* Al3In3N4P2 [P1, #1], V_Al^{0} center (site 2 of 3), 24 atoms per supercell: LAK net spin moment of the cell 1 μB, largest spin moment on one atom 0.290 μB
* TaCuSrS4 [P21/m, #11], Mg_Cu center, 1 out of 4: r2SCAN+D3(BJ)-ATM (remark: doubtful: it relaxed to a cell whose proportions differ from the given one's by over 8%) net spin moment of the cell 1 μB, largest spin moment on one atom 0.338 μB
* Ga5In2As6Sb [Imm2, #44], V_As^{0} center (site 6 of 6), 28 atoms per supercell: r2SCAN+rVV10 (remark: doubtful) net spin moment of the cell 0.406 μB, largest spin moment on one atom 0.044 μB
* CdMnBr4 [R-3m], Fe substituting for Mn, 1 in 4: PBEsol+SOC net spin moment of the cell 19 μB, largest spin moment on one atom 4.413 μB, largest orbital moment on one atom, in size 0.220 μB
* IrNa2F6 [P-31m, #162], Ir_i^{0} center, 27 atoms per supercell: r2SCAN+D3(BJ)-ATM net spin moment of the cell 0.000 μB, largest spin moment on one atom 0.000 μB
* Sn3ZrS6Se2 [P3m1, #156], P_S center (site 4 of 6), 1 out of 18: DFT (LDA) net spin moment of the cell 0.998 μB, largest spin moment on one atom 0.230 μB
* B7P2As3Sb2 [R3m, #160], Ni_B center (next to 1 As and 3 P), 1 out of 28: DFT-r2SCAN (remark: doubtful: the moment doesn't fit the electron count, so bands are partly filled on this k-mesh) net spin moment of the cell 0.625 μB, largest spin moment on one atom 0.334 μB
* Al5GaN4P2 [Cm, #8], Al_P^{0} center (site 2 of 2), 24 atoms per supercell: revTPSS (remark: doubtful) net spin moment of the cell 0.125 μB, largest spin moment on one atom 0.012 μB
* La2MgSiO6 [I4/m, #87], Au_Mg center, 1 out of 4: vdW-DF-cx net spin moment of the cell 1 μB, largest spin moment on one atom 0.478 μB
* ZnHgMg2S4 [I-42m, #121], Au_Zn center, 1 out of 5: DFT-PBEsol net spin moment of the cell 1 μB, largest spin moment on one atom 0.240 μB
* Mn5O8 [R-3m, #166], V_Mn^{0} center (site 2 of 3), 26 atoms per supercell: DFT-HSE06 net spin moment of the cell 31 μB, largest spin moment on one atom 4.243 μB
* BiAgLi2Cl6 [R3, #146], V_Cl^{0} center (site 1 of 2), 30 atoms per supercell: DFT-r2SCAN net spin moment of the cell 1 μB, largest spin moment on one atom 0.360 μB
* AlFeF6 [P-31c, #163], Al_Fe^{0} center, 48 atoms per supercell: HLE16 net spin moment of the cell 25 μB, largest spin moment on one atom 4.213 μB
* coesite (SiO2), Ir_Si center (site 2 of 2), 1 out of 8: DFT-PBEsol net spin moment of the cell 1 μB, largest spin moment on one atom 0.440 μB
* CaNi4O8 [R-3m], Sb substituting for Ni (site 1 of 2), 25% Sb: DFT-HSE06 net spin moment of the cell 3 μB, largest spin moment on one atom 0.907 μB
* SiGe [P63mc, #186], V_Si^{0} center (site 2 of 3), 36 atoms per supercell: DFT-r2SCAN (remark: doubtful) net spin moment of the cell 0.222 μB, largest spin moment on one atom 0.048 μB
* IrBaCsH6 [F-43m, #216], Ni_Ir center, 1 out of 8: DFT-PBEsol net spin moment of the cell 1 μB, largest spin moment on one atom 0.268 μB
* LiNaCO3 [P-62m, #189], Cl_O center (5-fold site), 1 out of 18: DFT-r2SCAN net spin moment of the cell 1 μB, largest spin moment on one atom 0.198 μB
* W2SeTe3 [P-6m2, #187], vanadium at the W position (site 1 of 3), 1 out of 12: DFT-r2SCAN (remark: doubtful) net spin moment of the cell 0.385 μB, largest spin moment on one atom 0.639 μB
* SnAlCuSe4 [I-4, #82], Br_Se center, 1 out of 20: TM net spin moment of the cell 1 μB, largest spin moment on one atom 0.217 μB
* Al6InN7 [Imm2, #44], Mg_Al center (site 2 of 3), x_Mg = 16.7%: DFT-PBEsol (remark: doubtful: the moment doesn't fit the electron count, so bands are partly filled on this k-mesh) net spin moment of the cell 0.898 μB, largest spin moment on one atom 0.341 μB
* TiHf3Pb4O12 [Pm, #6], Al_Pb center (site 3 of 3), 1 out of 8: DFT-PBEsol net spin moment of the cell 1 μB, largest spin moment on one atom 0.126 μB
* NiPdF6 [R-3, #148], Pt_Ni center, 1 out of 4: SCAN+rVV10 net spin moment of the cell 4 μB, largest spin moment on one atom 1.753 μB
* In2Al6As3Sb5 [R3m], neutral Sb vacancy (site 4 of 5), 48-atom cell: SOGGA (remark: doubtful) net spin moment of the cell 0.280 μB, largest spin moment on one atom 0.012 μB
* Sn2Fe3Ge [P6/mmm, #191], In_Ge center, 1 out of 6: DFT-r2SCAN (remark: not the ground state; doubtful) net spin moment of the cell 42.28 μB
* BiNa2KBr6 [R3, #146], Zn_Na center (site 2 of 2), 1 out of 6: vdW-DF-C09 net spin moment of the cell 1 μB, largest spin moment on one atom 0.489 μB
* CdCaRb2F6 [Fm-3m, #225], Ca_i^{0} center, 40 atoms per supercell: DFT-PBEsol (remark: doubtful) net spin moment of the cell 0.245 μB, largest spin moment on one atom 0.016 μB
* ZrCu2STe2 [P-1, #2], Zr_Cu^{0} center (next to 1 Cu, 2 S, 2 Te and 2 Zr), 24 atoms per supercell: AK13 net spin moment of the cell 1 μB, largest spin moment on one atom 0.321 μB
* skippenite (Bi2Se2Te), Re_Bi center, 1 out of 14: rVV10 net spin moment of the cell 2.06 μB, largest spin moment on one atom 1.286 μB
* Zn2Sr2P3 [P-1, #2], Sn_P center (4-fold site), 1 out of 12: PBEsol+D3 (remark: doubtful) net spin moment of the cell 0.199 μB, largest spin moment on one atom 0.059 μB
* SnS2 [C2/m], Bi substituting for S, 1 in 24: r2SCAN+rVV10 net spin moment of the cell 1 μB, largest spin moment on one atom 0.432 μB
* beta-BiCsS2 [P21/c, #14], V_Cs^{0} center, 32 atoms per supercell: MS0 net spin moment of the cell 0.998 μB, largest spin moment on one atom 0.117 μB